Computed values

When the indium telluride InTe in No. 166 (temp. 600 K) is calculated with r²SCAN+rVV10, the lattice thermal conductivity is 2.1 W/(m K), the isotopically pure lattice thermal conductivity is 2.1 W/(m K), the lattice thermal conductivity in 100 nm grains is 1.4 W/(m K), the lattice thermal diffusivity is 1.8 mm²/s, the isochoric heat capacity is 1.15 MJ/(m³ K) and the heat capacity weighted anharmonic linewidth percent of frequency is 3.0.

When NiCr2Se4 in C2/m (at 300 K) is calculated with r2SCAN meta-GGA, the lattice thermal conductivity is 4.4 W/(m K), the isotopically pure lattice thermal conductivity is 4.5 W/(m K), the lattice thermal conductivity in 100 nm grains is 3.4 W/(m K), the lattice thermal diffusivity is 2.1 mm²/s, the isochoric heat capacity is 2.07 MJ/(m³ K) and the heat capacity weighted anharmonic linewidth percent of frequency is 1.3.

We ran r2SCAN meta-GGA on the calcium bismuth aluminum oxide Ca2BiAlO6 in No. 14 (temp. 600 K) and found that its lattice thermal conductivity (a) is 2.4 W/(m K), its lattice thermal conductivity (b) is 2.4 W/(m K) and its lattice thermal conductivity (c) is 2.4 W/(m K).

When HoSeF in No. 62 (temp. 300 K) is calculated with r2SCAN meta-GGA, the lattice thermal conductivity (a) is 3.0 W/(m K), the lattice thermal conductivity (b) is 6.5 W/(m K) and the lattice thermal conductivity (c) is 3.6 W/(m K).